First-principles data

According to ωB97M-V//ωB97X-D3(BJ), the vapor-phase conversion of WO2Cl2 and CO to WOCl2 and CO2 via oxygen transfer (remark: this method missed its lab check on activation energies; the saddle lies below the separated products; strong spin-orbit coupling is left out) has a ΔH‡(298 K) relative to separated reactants on the singlet surface of 112.5 kJ/mol.
According to r²SCAN+rVV10, the etch step CF4(g) → CF3 (on 1 O and 1 Sr) + F (on 4 Sr and 1 Ti) (CF4 breaking its C-F bond) on tetragonal SrTiO3(001) exposing a bare SrO surface plane (surface unit cell of 1.21 nm²) (remark: not checked against measurements) has an intrinsic barrier from the adsorbed state of 1.53 eV, an energy of the transition state relative to the isolated reactants of 1.23 eV, an activation energy of the reverse reaction of 4.58 eV and an Ea,overall (largest rise from any state to a later one) of 1.53 eV.
At the CCSD(T)//ωB97X-D3(BJ) level, the loss of Br⁻ from HfCl2Br on gas-phase electron attachment to leave neutral HfCl2 (remark: not checked against measurements; spin-contaminated) shows a thermochemical threshold at 0 K of 1.15 eV.
At the transition-state theory on r²SCAN+rVV10 level, (cyclopentadienyl)tris(dimethylamido)hafnium adsorbed on a full inhibitor layer of (dimethylamino)trimethylsilane (bound by SiMe3(NMe2) → SiC5H14N* + ½ H2; 1.9 per nm²), less one molecule per cell, on clean ruthenium (0001) surface (1.57 nm² surface unit cell) (remark: not checked against measurements; with estimated vibrations) shows an Arrhenius activation energy Ea,des for desorption of the intact molecule, T = 250 °C of 2.40 eV, a log10 A (s⁻¹), molecular desorption, 250 °C of 23.9, a lg(k_des/s⁻¹), molecular desorption, T = 150 °C of -4.7, a lg(k_des/s⁻¹), molecular desorption, T = 250 °C of 0.7 and a lg(k_des/s⁻¹), molecular desorption, T = 350 °C of 4.4.
According to r2SCAN, Ca_i migration in alpha-quartz O2Si (path: the lowest for long-range travel along one line, charge +2) (remark: not checked against measurements) has a migration energy ΔEm of 0.17 eV, an activation volume for migration (positive when the barrier increases with pressure) of 2.5 Å3, a rate of change of the diffusion barrier with equibiaxial tensile strain in the (001) plane of -27 meV/%, a lower limit over orientations of the slope of hopping barrier versus tensile strain, uniaxial loading along [100] of -58 meV/% and a (∂Em/∂ε)_max over orientations, uniaxial stress along [100], tension positive of 14 meV/%.
At the B2GP-PLYP-D3(BJ)//ωB97X-D3(BJ) level, the gas-phase dissociation SeH(vinyl) → Se(vinyl) + H (remark: not checked against measurements) shows a BDE at 0 K of 3.02 eV.
At the PBEsol level, the band of the rock of NH2 bonded to Si (2 modes per cell) at the reacting site before the step N-H* + Si(nPr)Cl3 → N-Si(nPr)Cl2* + HCl on β-Si3N4(0001) with NH2 and NH coverages of 6.0 and 6.0 nm⁻² (1.5 nm² supercell) (remark: not checked against measurements; less sure, as it couples to atoms that were held) shows an out-of-plane IR intensity per cell of 0.6 km/mol.
At the r2SCAN level, the (Ge_Ga–N_i) defect complex in GaN (charge 0, Cs symmetry, local vibrational mode: the 5th highest of 5, in a phonon gap) shows a KE(defect N)/KE(mode) of 0.30, a kinetic energy fraction of the mode localized on the larger contributor of the 2 Ga neighbors at 1.85 Å from the defect N of 0.14, a squared amplitude of the normalised mass-weighted eigenvector on a Ga atom 1.85 Å from the defect N, smaller of 2 such values of 0.14, a mode KE fraction on one nearby Ge of 0.14, a mode KE fraction on one nearby Ga of 0.04 and an angle between the c axis and the displacement of the defect N atom of 31 °.
According to r2SCAN, a Ga atom (neighbours O at 1.80, 1.85, 1.90 and 1.92 Å; nearest metal Ga at 2.65 Å; 1.84 Å from the defect) at an O vacancy (charge +1; the missing O was bonded to 2 Ga and 1 Zn; nearest metals Ga at 1.8 Å, Zn at 2.1 Å, Ga at 2.2 Å, Zn at 2.8 Å and Ga at 3.2 Å) in amorphous InGaZnO_x (In/Ga/Zn molar ratio 2/3/1) (remark: a learned potential made the glass; it may ionize in a larger cell; this form is never the stable one in HSE06) has a spin-up minus spin-down s-electron count in the atomic PAW sphere of 0.004 electrons, a p-orbital spin population in the atom's PAW sphere of 0.003 electrons and a d-orbital spin population in the atom's PAW sphere of 0.002 electrons.
According to B2GP-PLYP-D3(BJ)//ωB97X-D3(BJ), the dissociative attachment process e + SnCl3(OH) → Cl + SnCl2(OH)⁻ in the gas phase (remark: not checked against measurements) has a thermochemical threshold at 0 K of -0.31 eV.
At the rev-vdW-DF2 level, SiO adsorbed on Mo(321) (remark: this method missed its lab check on binding energies) shows an adsorption free energy in the harmonic approximation at 200 °C and 10 Pa of -3.24 eV, an adsorption free energy in the harmonic approximation at 300 °C and 10 Pa of -2.98 eV and an adsorption free energy in the harmonic approximation at 400 °C and 10 Pa of -2.74 eV.
According to r²SCAN+rVV10, the reaction PH3(g) → PH2* + H* (dissociative adsorption) at the two atoms of one dimer (bare Si and bare Si) on clean Si(001)-2×1, with one C atom just under the site (2.36 nm² cell) (remark: not checked against measurements) has a reaction energy ΔE, separated reactants → product of -2.55 eV.